compound & space group & case & functional & remark & result \\
\hline
orthorhombic zirconium tin sulfide (ZrSnS$_4$) & Pmn2$_1$ & sheet, 2 layers & rev-vdW-DF2 & doubtful: the gap is so narrow that the bands may be inverted & electron band mass 0.38 m_e \\
tetragonal Mn-Rh-Ni-Ga compound MnRh$_4$NiGa$_2$ & P4/mmm & neutral Ni vacancy defect (VNi), 32-atom cell, from the pure elements & BEEF-vdW & doubtful: it includes the strain energy of another functional's geometry & defect formation enthalpy ΔH$_f$ 0.70 eV \\
tetragonal scandium hafnium antimonide (ScHfSb) & P4/nmm & W substituting for Sc (WSc), 1 in 8 & BLYP & - & electronic DOS in a window of about ±0.4 eV centered on the Fermi energy 0.809 states/eV per atom \\
hexagonal Sc$_2$AsSb & P6$_3$/mmc & Bi substituting for Sb (BiSb), 1 in 8 & DFT (PBEsol) & doubtful & electronic DOS in a window of about ±0.4 eV centered on the Fermi energy 0.313 states/eV per atom \\